Simulation summary

Crystal & Case & Theory & Remark & Stable charge across the gap of amorphous In3GaZn2O8 [e] \\
\hline
oxygen vacancy near the a-Al2O3/a-In3GaZn2O8 interface & layer: amorphous Al2O3, distance from interface 1: 4.2 Å, bonded atoms: 3 Al & TASK & one site in one model; shallow levels aren't counted; a lower structure may be missing & 2 \\